DFT results

With HSE06, we obtain for a sheet of ordered InTe0.25S0.75 (remark: doubtful) an electron affinity of 3.99 eV.
Calculations on tetragonal FeCoPt6Ni4 (space group I4/mmm, tetragonal) with EAM (force field) yield an atomic volume of 12.7 Å³ per atom.